Relaxed structures from a DFT study of Pd on Ge's site in Ge4SeS3 (P-1)

They can include metastable forms and reference structures, such as a clean host or a free molecule. Learned potentials proposed many of the starting structures, and made any amorphous part.

A periodic cell (Ge31PdS24Se8), relaxed in r2SCAN+rVV10:
64
Lattice="2.3529 -11.3034 -0.0003 -11.5463 -0.0593 -0.0006 -3.515 2.8268 -10.6645" pbc="T T T"
Ge -6.802 -7.403 -9.462
Ge -1.076 -7.388 -9.438
Ge -8.083 -1.799 -9.37
Ge -11.428 1.015 -9.407
Ge -2.215 -1.791 -9.334
Ge -5.657 0.999 -9.323
Ge -10.39 -4.658 -9.226
Ge -4.399 -4.659 -9.192
S -9.176 -7.852 -9.146
S -3.442 -7.889 -9.071
S -6.827 -4.991 -9.059
S -4.618 -2.226 -9.089
S -13.824 0.618 -9.139
S -10.472 -2.239 -9
S -8.064 0.631 -9.048
S -12.734 -5.142 -8.707
Se -6.413 -7.799 -6.965
Se -0.403 -7.804 -6.95
S -9.669 -5.087 -6.968
S -10.949 0.649 -7.029
S -5.058 0.573 -6.984
Se -7.543 -2.15 -6.9
Ge -9.456 -7.473 -6.767
S -4.042 -4.995 -6.812
Se -1.869 -2.034 -6.843
Ge -2.643 0.714 -6.751
Ge -3.895 -7.424 -6.705
Ge -7.316 -4.663 -6.705
Ge -5.014 -1.825 -6.73
Ge -8.595 0.992 -6.698
Ge -10.937 -1.747 -6.639
Pd -1.807 -5.824 -6.525
Ge -1.794 -6.665 -4.062
Ge -9.887 -9.513 -3.974
Ge -4.184 -9.463 -3.995
Ge -7.656 -6.765 -3.99
Ge -11.103 -3.828 -3.98
Ge -5.307 -3.82 -3.978
Ge -8.873 -1.09 -3.954
Ge -3.085 -1.029 -3.979
S -1.794 -9.018 -3.776
S -7.513 -9.161 -3.673
Se -10.908 -6.375 -3.739
Se -5.146 -6.365 -3.736
Se -12.115 -0.729 -3.727
Se -6.359 -0.691 -3.742
S -8.737 -3.488 -3.642
S -2.953 -3.405 -3.624
S -2.34 -6.241 -1.751
S -4.598 -9.148 -1.6
S 1.159 -9.096 -1.602
S -8.076 -6.332 -1.605
S -5.808 -3.484 -1.593
S -0.032 -3.473 -1.605
S -9.255 -0.67 -1.575
S -3.502 -0.551 -1.628
Ge -1.249 -9.435 -1.357
Ge -7.006 -9.553 -1.295
Ge -4.676 -6.734 -1.263
Ge -8.186 -3.91 -1.287
Ge -2.423 -3.842 -1.296
Ge -5.863 -1.052 -1.258
Ge -10.456 -6.741 -1.239
Ge -11.629 -1.114 -1.226

A periodic cell (Ge31PdS24Se8, atomic moments summing to 1.6 μB), relaxed in r2SCAN+rVV10 with forces of up to 0.11 eV/Å left:
64
Lattice="2.3529 -11.3034 -0.0003 -11.5463 -0.0593 -0.0006 -3.515 2.8268 -10.6645" pbc="T T T"
Ge -12.617 -7.442 -9.513
Ge -10.29 -4.654 -9.461
Ge -6.788 -7.451 -9.405
Ge -8.049 -1.76 -9.434
Ge -5.721 1.094 -9.375
Ge -13.694 -1.932 -9.257
Ge -11.423 0.954 -9.344
S -12.643 -5.067 -9.249
S -9.173 -7.914 -9.107
S -3.454 -7.789 -9.071
S -6.795 -5.026 -9.051
Ge -4.356 -4.676 -9.149
S -10.405 -2.225 -9.062
S -4.529 -2.242 -9.063
S -13.801 0.505 -9.061
S -8.102 0.656 -9.078
S -9.768 -5.065 -7.088
Se -0.579 -7.707 -7.014
Se -7.49 -2.154 -6.969
S -10.909 0.578 -6.989
S -5.155 0.642 -7.043
Se -6.324 -7.802 -6.918
Ge -9.62 -7.446 -6.757
S -3.926 -5.015 -6.818
Se -1.691 -2.158 -6.78
Ge -3.79 -7.384 -6.667
Ge -7.406 -4.688 -6.727
Ge -10.768 -1.834 -6.678
Ge -4.986 -1.756 -6.735
Ge -8.547 0.981 -6.7
Ge -2.785 1.048 -6.723
Pd -1.902 -4.383 -5.435
Ge -9.904 -9.539 -4.003
Ge -4.181 -9.447 -4.018
Ge -7.687 -6.794 -4.004
Ge -1.757 -6.607 -4.016
Ge -11.229 -4.106 -4.017
Ge -5.46 -3.855 -4.017
Ge -8.971 -1.104 -4.009
Ge -3.167 -0.964 -3.984
S -1.801 -9.033 -3.759
Se -12.184 -0.777 -3.75
Se -6.433 -0.698 -3.798
S -7.527 -9.191 -3.691
Se -5.175 -6.367 -3.748
S -8.877 -3.518 -3.748
Se -10.873 -6.492 -3.615
S -3.101 -3.386 -3.575
S -2.311 -6.256 -1.688
S -5.934 -3.464 -1.659
S -0.109 -3.506 -1.701
S 1.178 -9.247 -1.614
S -4.606 -9.147 -1.63
S -7.983 -6.343 -1.602
S -9.307 -0.712 -1.625
S -3.592 -0.568 -1.628
Ge -1.254 -9.44 -1.362
Ge -8.302 -3.94 -1.358
Ge -7.001 -9.586 -1.33
Ge -4.68 -6.724 -1.267
Ge -0.14 -1.071 -1.268
Ge -5.974 -1.025 -1.306
Ge -2.416 -3.907 -1.239
Ge -10.208 -6.975 -0.83

A periodic cell (Ge31PdS24Se8, charge +2), relaxed in r2SCAN+rVV10 with forces of up to 0.14 eV/Å left:
64
Lattice="2.3529 -11.3034 -0.0003 -11.5463 -0.0593 -0.0006 -3.515 2.8268 -10.6645" pbc="T T T"
Ge -12.586 -7.514 -9.603
Ge -10.229 -4.592 -9.536
Ge -8.025 -1.753 -9.471
Ge -6.826 -7.415 -9.369
Ge -5.684 1.008 -9.387
S -12.562 -5.097 -9.285
Ge -2.233 -1.832 -9.328
Ge -11.474 0.995 -9.303
Ge -4.462 -4.658 -9.197
S -3.387 -7.867 -9.111
S -10.386 -2.211 -9.11
S -8.086 0.658 -9.089
S -9.197 -7.872 -9.006
S -4.588 -2.253 -8.982
S -6.875 -5.01 -8.876
S -13.86 0.542 -8.922
S -10.008 -5.004 -7.072
Se -0.621 -7.588 -7
Pd -1.269 -4.93 -6.978
S -10.912 0.564 -6.982
S -5.208 0.626 -6.975
Se -6.249 -7.816 -6.918
S -3.647 -5.125 -6.873
Se -1.625 -2.454 -6.856
Se -7.544 -2.129 -6.923
Ge -3.727 -7.533 -6.711
Ge -9.657 -7.379 -6.688
Ge -10.701 -1.833 -6.702
Ge -8.535 0.96 -6.702
Ge -7.574 -4.604 -6.591
Ge -5.021 -1.795 -6.633
Ge -2.908 1.062 -6.623
Ge -9.911 -9.519 -3.984
Ge -4.149 -9.493 -3.996
Ge -7.725 -6.759 -3.955
Ge -8.867 -1.115 -3.987
Ge -3.121 -1.06 -3.954
Ge -1.97 -6.669 -3.944
Ge -11.141 -3.856 -3.945
Ge -5.364 -3.827 -3.929
Se -12.153 -0.751 -3.77
S -7.545 -9.16 -3.683
S -1.789 -9.075 -3.7
Se -11 -6.379 -3.73
Se -5.219 -6.35 -3.712
S -8.763 -3.512 -3.665
Se -6.351 -0.722 -3.749
S -3.005 -3.447 -3.644
S -4.608 -9.143 -1.617
S 1.125 -9.112 -1.621
S -8.135 -6.34 -1.592
S -2.359 -6.272 -1.584
S -5.856 -3.491 -1.577
S -0.076 -3.48 -1.596
S -9.266 -0.69 -1.621
S -3.507 -0.606 -1.608
Ge -6.991 -9.579 -1.347
Ge -1.275 -9.494 -1.328
Ge -4.704 -6.745 -1.255
Ge 1.034 -6.702 -1.255
Ge -8.253 -3.902 -1.294
Ge -2.472 -3.847 -1.3
Ge -11.647 -1.117 -1.286
Ge -5.891 -1.056 -1.241

A periodic cell (Ge31PdS24Se8, charge -2), relaxed in r2SCAN+rVV10 with forces of up to 0.12 eV/Å left:
64
Lattice="2.3529 -11.3034 -0.0003 -11.5463 -0.0593 -0.0006 -3.515 2.8268 -10.6645" pbc="T T T"
Ge -12.607 -7.408 -9.522
Ge -10.332 -4.648 -9.477
Ge -6.823 -7.435 -9.425
Ge -8.024 -1.801 -9.412
Ge -11.441 0.996 -9.387
Ge -5.654 1.06 -9.35
Ge -13.661 -1.923 -9.289
S -12.66 -5.053 -9.236
Ge -4.367 -4.721 -9.186
S -9.2 -7.886 -9.106
S -3.435 -7.829 -9.08
S -6.849 -5.032 -9.085
S -4.515 -2.268 -9.072
S -10.397 -2.221 -9.073
S -13.808 0.552 -9.107
S -8.05 0.623 -9.075
S -9.765 -5.052 -7.095
Se -0.573 -7.727 -7.019
S -10.907 0.607 -7.033
S -5.103 0.597 -7.017
Se -6.326 -7.812 -6.943
S -3.965 -5.053 -6.891
Se -7.469 -2.168 -6.943
Se -1.711 -2.118 -6.84
Ge -9.637 -7.421 -6.739
Ge -3.793 -7.373 -6.684
Ge -7.389 -4.709 -6.746
Ge -10.824 -1.811 -6.696
Ge -4.938 -1.814 -6.736
Ge -8.55 0.983 -6.718
Ge -2.721 1.014 -6.747
Pd -1.98 -4.33 -5.255
Ge -11.298 -4.07 -4.169
Ge -1.824 -6.553 -4.127
Ge -9.955 -9.521 -3.982
Ge -4.105 -9.479 -4.009
Ge -7.73 -6.747 -3.975
Ge -8.914 -1.157 -3.997
Ge -5.457 -3.815 -3.917
Ge -3.174 -0.984 -3.907
Se -6.39 -0.714 -3.757
S -7.569 -9.154 -3.692
S -1.761 -9.141 -3.705
Se -10.882 -6.494 -3.662
Se -5.209 -6.346 -3.743
S -8.753 -3.521 -3.714
Se -12.179 -0.756 -3.739
S -3.129 -3.356 -3.461
S -2.31 -6.278 -1.709
S -0.078 -3.526 -1.742
S 1.153 -9.211 -1.605
S -4.623 -9.15 -1.636
S -8.03 -6.322 -1.59
S -5.909 -3.471 -1.561
S -9.291 -0.706 -1.617
S -3.548 -0.599 -1.555
Ge -8.309 -3.892 -1.365
Ge -7.019 -9.58 -1.344
Ge -1.272 -9.46 -1.345
Ge -4.667 -6.724 -1.277
Ge -0.126 -1.12 -1.268
Ge -5.934 -1.045 -1.258
Ge -2.361 -3.944 -1.16
Ge -10.329 -6.885 -1.011

A periodic cell (Ge31PdS24Se8, charge -1, atomic moments summing to 0.8 μB), relaxed in r2SCAN+rVV10:
64
Lattice="2.3529 -11.3034 -0.0003 -11.5463 -0.0593 -0.0006 -3.515 2.8268 -10.6645" pbc="T T T"
Ge -12.616 -7.433 -9.506
Ge -10.306 -4.652 -9.469
Ge -6.829 -7.459 -9.419
Ge -8.036 -1.787 -9.407
Ge -11.448 0.954 -9.359
Ge -5.691 1.06 -9.358
S -12.652 -5.062 -9.249
Ge -4.391 -4.712 -9.213
Ge -13.681 -1.965 -9.232
S -9.207 -7.914 -9.109
S -3.461 -7.825 -9.089
S -6.844 -5.039 -9.085
S -4.534 -2.26 -9.068
S -10.409 -2.233 -9.063
S -13.811 0.497 -9.061
S -8.083 0.629 -9.074
S -9.762 -5.071 -7.093
Se -0.59 -7.707 -7.003
S -10.927 0.561 -7.003
S -5.136 0.625 -7.022
Se -6.358 -7.828 -6.936
S -3.983 -5.057 -6.912
Se -7.489 -2.172 -6.94
Ge -9.635 -7.445 -6.75
Ge -3.824 -7.385 -6.707
Ge -7.385 -4.713 -6.748
Se -1.731 -2.186 -6.745
Ge -10.802 -1.854 -6.669
Ge -4.971 -1.784 -6.738
Ge -8.568 0.964 -6.707
Ge -2.766 1.045 -6.719
Pd -2.003 -4.443 -5.374
Ge -11.216 -4.056 -4.16
Ge -9.924 -9.513 -3.992
Ge -4.19 -9.432 -4.014
Ge -7.686 -6.775 -3.998
Ge -1.753 -6.555 -3.988
Ge -5.436 -3.816 -3.968
Ge -8.915 -1.153 -3.993
Ge -3.14 -0.963 -3.975
S -1.82 -8.989 -3.758
Se -5.17 -6.348 -3.752
Se -6.396 -0.675 -3.779
S -7.543 -9.176 -3.69
S -8.746 -3.529 -3.701
Se -12.166 -0.744 -3.745
Se -10.871 -6.467 -3.631
S -3.082 -3.352 -3.536
S -0.074 -3.506 -1.752
S -2.31 -6.238 -1.668
S 1.159 -9.211 -1.609
S -4.626 -9.134 -1.629
S -7.972 -6.345 -1.603
S -5.881 -3.454 -1.61
S -9.291 -0.714 -1.615
S -3.57 -0.536 -1.621
Ge -1.264 -9.416 -1.356
Ge -8.261 -3.926 -1.351
Ge -7.018 -9.59 -1.333
Ge -4.688 -6.71 -1.266
Ge -0.128 -1.104 -1.27
Ge -5.943 -1.019 -1.289
Ge -2.369 -3.88 -1.21
Ge -10.235 -6.925 -0.886

A periodic cell (Ge31PdS24Se8, charge +1, atomic moments summing to 0.8 μB), relaxed in r2SCAN+rVV10 with forces of up to 0.14 eV/Å left:
64
Lattice="2.3529 -11.3034 -0.0003 -11.5463 -0.0593 -0.0006 -3.515 2.8268 -10.6645" pbc="T T T"
Ge -12.607 -7.542 -9.608
Ge -10.325 -4.589 -9.566
Ge -8.044 -1.758 -9.453
Ge -6.85 -7.388 -9.362
Ge -5.688 1.003 -9.373
S -12.661 -5.144 -9.349
Ge -2.199 -1.832 -9.286
Ge -11.463 1.015 -9.302
Ge -4.478 -4.652 -9.185
S -3.41 -7.876 -9.115
S -10.423 -2.18 -9.128
S -8.083 0.657 -9.08
S -9.216 -7.853 -9.021
S -4.579 -2.25 -8.983
S -13.843 0.533 -8.961
S -6.932 -4.987 -8.87
S -10.171 -4.969 -7.078
Se -0.629 -7.67 -7.028
Pd -1.237 -4.862 -6.976
S -10.907 0.605 -6.976
S -5.19 0.622 -6.978
Se -6.258 -7.781 -6.912
S -3.603 -5.086 -6.883
Se -7.557 -2.111 -6.903
Se -1.639 -2.341 -6.819
Ge -3.718 -7.502 -6.717
Ge -9.702 -7.34 -6.699
Ge -10.719 -1.804 -6.718
Ge -8.531 0.99 -6.696
Ge -7.671 -4.585 -6.599
Ge -5.017 -1.793 -6.635
Ge -2.858 1.025 -6.635
Ge -9.909 -9.521 -3.988
Ge -4.141 -9.506 -3.992
Ge -8.868 -1.112 -3.978
Ge -7.708 -6.757 -3.948
Ge -1.943 -6.695 -3.939
Ge -11.126 -3.869 -3.947
Ge -5.327 -3.854 -3.949
Ge -3.113 -1.084 -3.946
Se -12.147 -0.752 -3.769
S -7.54 -9.16 -3.679
S -1.776 -9.109 -3.698
Se -10.97 -6.397 -3.744
Se -5.189 -6.371 -3.736
S -8.746 -3.511 -3.659
Se -6.355 -0.732 -3.737
S -2.974 -3.476 -3.627
S -4.608 -9.148 -1.615
S 1.141 -9.137 -1.628
S -8.105 -6.335 -1.576
S -2.326 -6.298 -1.574
S -5.826 -3.503 -1.592
S -0.048 -3.489 -1.593
S -9.264 -0.688 -1.606
S -3.491 -0.635 -1.589
Ge -6.991 -9.578 -1.34
Ge -1.259 -9.519 -1.329
Ge -4.692 -6.738 -1.262
Ge -8.22 -3.902 -1.291
Ge -2.436 -3.874 -1.283
Ge -11.643 -1.124 -1.283
Ge -10.488 -6.78 -1.245
Ge -5.868 -1.075 -1.236

A periodic cell (Ge31PdS24Se8), relaxed in r2SCAN+rVV10 with forces of up to 0.11 eV/Å left:
64
Lattice="2.3529 -11.3034 -0.0003 -11.5463 -0.0593 -0.0006 -3.515 2.8268 -10.6645" pbc="T T T"
Pd -1.68 -6.897 -9.615
Ge -6.836 -7.456 -9.431
Ge -10.213 -4.595 -9.371
Ge -4.486 -4.637 -9.365
Ge -13.754 -1.819 -9.415
Ge -7.955 -1.824 -9.38
Ge -5.712 0.947 -9.378
Ge -11.451 0.996 -9.396
S -13.858 0.63 -9.153
S -3.656 -8.043 -9.139
S -9.232 -7.881 -9.143
S -6.87 -5.038 -9.067
S -12.539 -4.769 -9.138
S -10.303 -2.207 -9.069
S -4.578 -2.224 -9.072
S -8.079 0.557 -9.069
Se -0.775 -7.59 -7.415
S -9.712 -5.064 -7.018
S -3.908 -5.08 -7.047
S -10.934 0.607 -7.023
S -5.135 0.593 -7.023
Se -6.405 -7.83 -6.925
Ge -9.815 -7.459 -6.855
Se -7.463 -2.196 -6.896
Se -1.752 -2.03 -6.915
Ge -2.831 1.224 -6.866
Ge -3.843 -7.504 -6.767
Ge -1.538 -4.594 -6.755
Ge -7.332 -4.733 -6.694
Ge -10.777 -1.776 -6.706
Ge -4.939 -1.806 -6.7
Ge -8.574 0.963 -6.706
Ge -11.08 -3.93 -3.952
Ge -5.312 -3.877 -3.974
Ge -8.852 -1.143 -3.971
Ge -3.068 -1.07 -3.975
Ge -4.129 -9.514 -3.931
Ge -7.704 -6.808 -3.94
Ge -1.922 -6.734 -3.925
Ge -9.885 -9.565 -3.771
Se -6.335 -0.745 -3.75
Se -10.95 -6.462 -3.696
Se -5.188 -6.411 -3.742
S -8.706 -3.551 -3.668
S -2.938 -3.477 -3.678
Se -12.095 -0.765 -3.678
S -7.54 -9.204 -3.55
S -1.756 -9.124 -3.608
S -4.6 -9.188 -1.556
S -8.07 -6.342 -1.581
S -2.313 -6.306 -1.577
S -5.781 -3.532 -1.609
S -0.021 -3.526 -1.578
S -9.194 -0.761 -1.587
S -3.48 -0.674 -1.606
S 1.162 -9.14 -1.294
Ge -8.168 -3.923 -1.311
Ge -2.425 -3.879 -1.305
Ge -5.85 -1.121 -1.264
Ge -6.963 -9.658 -1.181
Ge -1.293 -9.584 -1.218
Ge -4.691 -6.759 -1.232
Ge -10.436 -6.713 -1.172
Ge -11.57 -1.189 -1.169

A periodic cell (Ge31PdS24Se8, charge +2), relaxed in r2SCAN+rVV10:
64
Lattice="2.3529 -11.3034 -0.0003 -11.5463 -0.0593 -0.0006 -3.515 2.8268 -10.6645" pbc="T T T"
Ge -7.015 -7.265 -9.635
Ge -2.398 -1.634 -9.603
Ge -4.528 -4.614 -9.476
Ge -7.984 -1.803 -9.414
Ge -11.553 1.111 -9.389
Ge -10.158 -4.704 -9.322
Ge -5.588 0.941 -9.338
S -3.005 -7.96 -9.111
Pd -12.129 -7.798 -9.084
S -12.466 -5.381 -9.131
S -6.93 -4.95 -9.113
S -10.348 -2.276 -9.085
S -4.673 -2.202 -9.135
S -7.997 0.622 -9.088
S -13.946 0.911 -9.05
S -9.54 -7.816 -8.997
Se -6.287 -7.79 -7.213
Se -1.765 -2.127 -7.162
S -3.912 -5.05 -7.139
S -10.941 0.655 -7.09
S -5.113 0.565 -6.95
Ge -3.763 -7.439 -6.85
S -9.704 -5.05 -6.92
Se -7.508 -2.163 -6.909
Ge -1.555 -4.684 -6.843
Ge -10.816 -1.756 -6.774
Ge -8.557 1.02 -6.772
Ge -7.332 -4.684 -6.667
Ge -4.989 -1.845 -6.713
Se -0.51 -7.852 -6.625
Ge -2.771 0.892 -6.607
Ge -9.552 -7.416 -6.516
Ge -4.185 -9.5 -3.954
Ge -5.334 -3.848 -3.98
Ge -8.859 -1.136 -4.005
Ge -3.11 -1.095 -3.97
Ge -9.985 -9.517 -3.936
Ge -7.735 -6.75 -3.918
Ge -1.98 -6.684 -3.857
Ge -11.096 -3.863 -3.941
Se -5.214 -6.382 -3.78
Se -12.153 -0.741 -3.759
S -2.96 -3.481 -3.673
Se -6.364 -0.712 -3.706
S -7.613 -9.152 -3.647
Se -10.999 -6.387 -3.639
S -8.725 -3.529 -3.632
S -1.83 -9.1 -3.543
S -4.741 -9.147 -1.589
S -5.804 -3.522 -1.592
S -0.056 -3.437 -1.557
S -9.293 -0.678 -1.647
S -3.488 -0.668 -1.598
S 1.099 -9.147 -1.548
S -8.083 -6.364 -1.547
S -2.347 -6.287 -1.519
Ge -7.112 -9.585 -1.321
Ge -4.758 -6.706 -1.264
Ge -8.186 -3.916 -1.275
Ge -2.454 -3.846 -1.284
Ge -11.665 -1.083 -1.289
Ge -1.242 -9.605 -1.241
Ge -10.434 -6.799 -1.193
Ge -5.871 -1.12 -1.234

A periodic cell (Ge31PdS24Se8, charge -2), relaxed in r2SCAN+rVV10 with forces of up to 0.10 eV/Å left:
64
Lattice="2.3529 -11.3034 -0.0003 -11.5463 -0.0593 -0.0006 -3.515 2.8268 -10.6645" pbc="T T T"
Pd -12.85 -7.235 -10.417
Ge -6.725 -7.512 -9.366
Ge -10.404 -4.574 -9.395
Ge -13.689 -1.929 -9.352
Ge -8.035 -1.795 -9.4
Ge -5.763 1.103 -9.411
Ge -4.461 -4.681 -9.328
Ge -11.396 0.957 -9.323
S -9.103 -7.924 -9.074
S -3.629 -7.888 -9.137
S -6.856 -5.076 -9.058
S -12.731 -4.823 -9.122
S -4.555 -2.259 -9.067
S -13.774 0.522 -9.106
S -8.134 0.594 -9.051
S -10.394 -2.164 -9.042
Se -0.615 -7.754 -7.694
S -9.772 -5.045 -7.071
S -5.152 0.631 -7.082
S -3.927 -5.077 -7.004
Se -6.346 -7.843 -6.853
Se -7.481 -2.19 -6.921
S -10.922 0.614 -6.928
Ge -9.835 -7.46 -6.817
Ge -3.752 -7.505 -6.808
Ge -1.525 -4.698 -6.781
Se -1.741 -2.095 -6.835
Ge -2.791 1.183 -6.841
Ge -7.405 -4.732 -6.72
Ge -10.784 -1.782 -6.65
Ge -4.959 -1.753 -6.735
Ge -8.541 0.954 -6.669
Ge -9.872 -9.573 -3.952
Ge -1.959 -6.732 -3.97
Ge -4.197 -9.478 -3.897
Ge -7.715 -6.838 -3.902
Ge -11.164 -3.877 -3.89
Ge -5.331 -3.87 -3.931
Ge -8.919 -1.092 -3.889
Ge -3.062 -1.073 -3.926
Se -10.979 -6.443 -3.794
S -1.787 -9.131 -3.732
Se -5.199 -6.397 -3.689
Se -6.386 -0.719 -3.733
S -8.768 -3.507 -3.647
S -2.964 -3.484 -3.621
Se -12.135 -0.747 -3.511
S -7.579 -9.186 -3.405
S 1.051 -9.08 -1.597
S -8.136 -6.306 -1.571
S -2.298 -6.324 -1.585
S -5.83 -3.523 -1.578
S -3.548 -0.624 -1.58
S -4.531 -9.2 -1.54
S -0.027 -3.576 -1.542
S -9.196 -0.754 -1.505
Ge -1.363 -9.5 -1.325
Ge 1.018 -6.634 -1.274
Ge -8.235 -3.886 -1.298
Ge -2.364 -3.905 -1.26
Ge -4.65 -6.841 -1.201
Ge -5.901 -1.089 -1.247
Ge -7.142 -9.707 -0.905
Ge -11.556 -0.977 -0.898

A periodic cell (Ge31PdS24Se8, charge -1, atomic moments summing to 0.8 μB), relaxed in r2SCAN+rVV10:
64
Lattice="2.3529 -11.3034 -0.0003 -11.5463 -0.0593 -0.0006 -3.515 2.8268 -10.6645" pbc="T T T"
Pd -1.323 -7.18 -10.261
Ge -6.731 -7.491 -9.382
Ge -10.397 -4.588 -9.408
Ge -13.703 -1.923 -9.366
Ge -8.007 -1.808 -9.396
Ge -5.748 1.099 -9.416
Ge -4.463 -4.666 -9.332
Ge -11.393 0.945 -9.337
S -3.622 -7.884 -9.168
S -9.111 -7.93 -9.117
S -6.854 -5.062 -9.058
S -12.72 -4.813 -9.146
S -10.367 -2.19 -9.056
S -4.562 -2.247 -9.064
S -13.785 0.53 -9.131
S -8.102 0.59 -9.064
Se -0.638 -7.722 -7.714
S -9.78 -5.042 -7.077
S -5.151 0.638 -7.088
S -3.931 -5.071 -7.006
S -10.906 0.61 -6.95
Se -6.331 -7.847 -6.874
Ge -9.827 -7.452 -6.875
Se -7.478 -2.197 -6.918
Se -1.732 -2.086 -6.855
Ge -2.804 1.206 -6.88
Ge -3.744 -7.495 -6.812
Ge -1.534 -4.681 -6.789
Ge -7.405 -4.74 -6.721
Ge -10.773 -1.789 -6.671
Ge -4.956 -1.753 -6.729
Ge -8.525 0.95 -6.685
Ge -9.866 -9.578 -3.886
Ge -4.231 -9.481 -3.885
Ge -7.721 -6.843 -3.898
Ge -1.99 -6.71 -3.928
Ge -11.15 -3.877 -3.899
Ge -5.332 -3.864 -3.949
Ge -8.889 -1.124 -3.931
Ge -3.061 -1.065 -3.935
S -1.834 -9.11 -3.655
Se -11.008 -6.435 -3.744
Se -5.214 -6.394 -3.689
S -8.757 -3.532 -3.652
Se -6.369 -0.714 -3.733
S -2.961 -3.475 -3.629
Se -12.125 -0.75 -3.519
S -7.565 -9.2 -3.398
S -8.124 -6.313 -1.568
S -2.339 -6.305 -1.554
S -5.824 -3.525 -1.59
S -3.534 -0.639 -1.584
S -4.65 -9.193 -1.497
S 1.072 -9.101 -1.529
S -0.04 -3.511 -1.522
S -9.164 -0.787 -1.534
Ge -1.35 -9.531 -1.272
Ge -8.221 -3.893 -1.294
Ge -2.41 -3.874 -1.255
Ge -4.711 -6.787 -1.184
Ge 1.04 -6.637 -1.231
Ge -5.891 -1.102 -1.245
Ge -7.082 -9.749 -0.97
Ge -11.519 -1.06 -0.95

A periodic cell (Ge31PdS24Se8, charge +1, atomic moments summing to 0.8 μB), relaxed in r2SCAN+rVV10 with forces of up to 0.23 eV/Å left:
64
Lattice="2.3529 -11.3034 -0.0003 -11.5463 -0.0593 -0.0006 -3.515 2.8268 -10.6645" pbc="T T T"
Ge -7.03 -7.279 -9.606
Ge -2.287 -1.744 -9.467
Ge -4.511 -4.619 -9.417
Ge -8.019 -1.765 -9.433
Ge -5.611 0.999 -9.359
Ge -11.539 1.076 -9.365
Ge -10.249 -4.635 -9.345
Pd -12.193 -7.665 -9.154
S -3.077 -7.921 -9.126
S -9.611 -7.839 -9.057
S -12.541 -5.149 -9.112
S -6.921 -4.959 -9.113
S -10.381 -2.205 -9.089
S -4.627 -2.216 -9.104
S -8.032 0.649 -9.089
S -13.883 0.664 -9.035
Se -6.338 -7.768 -7.173
S -3.928 -5.059 -7.095
S -9.738 -5.042 -6.952
Se -1.754 -2.14 -6.991
S -5.123 0.579 -6.982
S -10.95 0.658 -7.045
Se -7.518 -2.146 -6.933
Se -0.543 -7.873 -6.764
Ge -3.785 -7.454 -6.846
Ge -1.551 -4.674 -6.798
Ge -8.569 1.038 -6.766
Ge -7.373 -4.668 -6.682
Ge -10.796 -1.757 -6.745
Ge -5.009 -1.826 -6.709
Ge -9.588 -7.426 -6.601
Ge -2.773 0.883 -6.629
Ge -4.165 -9.511 -3.959
Ge -11.093 -3.881 -3.952
Ge -5.318 -3.858 -3.98
Ge -8.848 -1.126 -4.017
Ge -3.089 -1.104 -3.97
Ge -9.97 -9.53 -3.941
Ge -7.722 -6.74 -3.926
Ge -1.964 -6.704 -3.877
Se -5.203 -6.389 -3.771
Se -10.983 -6.413 -3.692
S -8.716 -3.522 -3.664
S -2.944 -3.498 -3.665
Se -12.133 -0.749 -3.725
Se -6.344 -0.724 -3.73
S -7.597 -9.147 -3.643
S -1.815 -9.117 -3.547
S -4.73 -9.152 -1.586
S 1.12 -9.156 -1.563
S -8.089 -6.34 -1.558
S -5.801 -3.522 -1.595
S -0.028 -3.465 -1.56
S -9.249 -0.696 -1.646
S -3.463 -0.684 -1.591
S -2.332 -6.298 -1.534
Ge -7.096 -9.599 -1.313
Ge -4.733 -6.71 -1.256
Ge -8.193 -3.899 -1.296
Ge -2.432 -3.864 -1.283
Ge -11.613 -1.112 -1.252
Ge -1.213 -9.626 -1.225
Ge -10.45 -6.798 -1.206
Ge -5.854 -1.118 -1.245

A periodic cell (Ge31PdS24Se8), relaxed in r2SCAN+rVV10 with forces of up to 0.13 eV/Å left:
64
Lattice="2.3529 -11.3034 -0.0003 -11.5463 -0.0593 -0.0006 -3.515 2.8268 -10.6645" pbc="T T T"
Ge -12.569 -7.401 -9.534
Ge -6.896 -7.356 -9.548
Ge -4.587 -4.551 -9.454
Ge -5.74 0.983 -9.484
S -3.46 -7.819 -9.406
Ge -8.053 -1.775 -9.419
Ge -2.247 -1.761 -9.416
Ge -11.47 1.024 -9.385
Ge -10.296 -4.613 -9.343
S -9.244 -7.847 -9.129
S -6.974 -4.949 -9.08
S -10.42 -2.199 -9.068
S -4.636 -2.15 -9.103
S -13.862 0.606 -9.086
S -8.116 0.643 -9.082
S -12.679 -5.014 -9.045
S -4.023 -5.016 -7.084
S -5.19 0.69 -7.097
Se -6.356 -7.765 -7.035
Se -0.603 -7.777 -7
S -9.785 -5.033 -6.996
S -10.937 0.64 -7.015
Ge -3.869 -7.391 -6.917
Se -7.548 -2.119 -6.929
Se -1.77 -2.119 -6.909
Ge -9.632 -7.448 -6.749
Ge -7.408 -4.651 -6.697
Ge -1.649 -4.653 -6.683
Ge -10.802 -1.764 -6.704
Ge -5.044 -1.707 -6.734
Ge -8.561 1.017 -6.715
Ge -2.817 1.016 -6.746
Ge -7.674 -6.75 -3.97
Ge -5.33 -3.899 -3.998
Ge -11.195 -3.849 -3.98
Ge -8.944 -1.046 -3.972
Ge -9.914 -9.449 -3.873
Ge -3.172 -1.143 -3.889
Ge -3.837 -9.524 -3.798
Ge -1.849 -7.032 -3.783
S -7.494 -9.137 -3.665
Se -10.978 -6.374 -3.741
Se -5.171 -6.407 -3.749
S -2.95 -3.584 -3.684
S -8.811 -3.463 -3.712
Se -12.21 -0.695 -3.697
Se -6.415 -0.728 -3.744
S -1.502 -9.359 -3.137
S -4.599 -9.163 -1.554
S -8.089 -6.252 -1.609
S -5.903 -3.54 -1.637
S -0.077 -3.456 -1.604
S -9.293 -0.663 -1.595
S 1.367 -8.941 -1.492
S -2.304 -6.358 -1.52
S -3.624 -0.988 -1.501
Ge -8.268 -3.869 -1.368
Ge -7.01 -9.545 -1.301
Ge -2.46 -3.905 -1.324
Ge -5.946 -1.163 -1.253
Ge -10.435 -6.679 -1.245
Ge -4.688 -6.742 -1.235
Ge -11.659 -1.105 -1.245
Pd -0.639 -10.076 -1.072
